DFT results

We ran PBEsol on HSE06 geometries on the Y$_{Hf}$–F$_{O}$ pair in ordered Hf$_{0.5}$Zr$_{0.5}$O$_{2}$ in Pc, no. 7 (polar orthorhombic phase, Hf and Zr in alternate (001) planes, charge -1, spin 1/2, on the O site with 1 Hf and 2 Zr at a mean 2.11 Å, about C1 symmetry, nucleus: F with 2 Zr at 2.18 to 2.23 Å and 1 Y at 2.32 Å, part of the defect, 2.18 Å from the atom with the most spin) (remark: this charge is never the stable one) and found that its net spin on the atom (in its Voronoi cell) is 0.013 electrons. When the reaction Al-O + H2 → Al-H + H-O of one molecule with one Al-O bond in Zr$_{2}$Al$_{2}$O$_{7}$ glass (single reaction site chosen for low E$_{product}$, 1.81 Å bond, first shell of attacked Al: 5 O, of leaving O: 2 Al and 1 Zr, θ at O = 104° and 136° relative to the bond) is calculated with transition-state theory on r2SCAN+rVV10 (remark: not checked against measurements; a learned potential made the glass; the search is unsure in glasses with a metal; the attacked bond doesn't fully break; no tunnelling or back reaction), the log10 of the rate constant in s⁻¹ (once the molecule is beside the bond, 400 °C) is 7.2, the log10 of the rate per bond in s⁻¹ (in equilibrium with the gas at 1 bar, 400 °C) is -7.6, the log10 of the rate constant in s⁻¹ (once the molecule is beside the bond, 900 °C) is 9.6 and the log10 of the rate per bond in s⁻¹ (in equilibrium with the gas at 1 bar, 900 °C) is -1.7. We ran LDA on r2SCAN+rVV10 geometries on a freestanding rutile-type GeO$_{2}$ (P42/mnm) nanosheet with (110) faces and a thickness of 6 cation layers (2×1 cell, bare, 2 N on O sites and 1 O vacancy per 36 Å² cell, dopants in the second cation layer) (remark: the same calculation in r2SCAN+rVV10 missed its lab check) and found that its segregation energy from the film's middle (negative if favorable) is -0.162 eV per N. We ran HSE06 on the F$_{i}$–Mg$_{Si}$ pair in 4H-carborundum (4H polytype, charge +1, spin 1, on the quasi-cubic site of Si, about Cs symmetry, nucleus: Si with 4 C at 1.85 to 1.89 Å, 1.85 Å from the atom with the most spin, mean of 2 alike, the lower in isotropic coupling's size of 2 such) and found that its net spin on the atom (in its Voronoi cell) is 0.000 electrons, its net s spin on the atom (in its PAW sphere) is -0.003 electrons, its net p spin on the atom (in its PAW sphere) is -0.008 electrons and its net d spin on the atom (in its PAW sphere) is 0.009 electrons.